Computed values

compound & space group & theory & result \\
\hline
Sr$_{2}$PtAl$_{3}$ & P6$_{3}$/mmc & DFT (r2SCAN) & Drude plasma frequency 3.04 eV; square root of the mean-square Fermi velocity 5.08 ×10⁵ m/s; figure of merit ρ$_{0λ}$ 28.4 ×10⁻¹⁶ Ω m²; min. plasma freq. 2.32 eV; maximum plasma frequency 3.34 eV; resistivity scaling figure of merit ρλ for the best axis 23.8 ×10⁻¹⁶ Ω m² \\
YRu4P2 & P42/mnm & DFT (r2SCAN) & Drude plasma frequency 2.76 eV; square root of the mean-square Fermi velocity 2.40 ×10⁵ m/s; figure of merit ρ$_{0λ}$ 17.2 ×10⁻¹⁶ Ω m²; min. plasma freq. 2.67 eV; maximum plasma frequency 2.94 eV; resistivity scaling figure of merit ρλ for the best axis 15.6 ×10⁻¹⁶ Ω m² \\
Sr$_{3}$ScNb$_{2}$O$_{9}$ & P$\bar{3}$m1 & DFT (r2SCAN) & Drude plasma frequency 2.86 eV; square root of the mean-square Fermi velocity 4.33 ×10⁵ m/s; figure of merit ρ$_{0λ}$ 26.1 ×10⁻¹⁶ Ω m²; min. plasma freq. 2.75 eV; maximum plasma frequency 2.92 eV; resistivity scaling figure of merit ρλ for the best axis 25.6 ×10⁻¹⁶ Ω m² \\
CaY$_{6}$Te$_{8}$ & Fm$\bar{3}$m & r²SCAN+rVV10 & Drude plasma frequency 3.92 eV; square root of the mean-square Fermi velocity 7.46 ×10⁵ m/s; figure of merit ρ$_{0λ}$ 25.1 ×10⁻¹⁶ Ω m² \\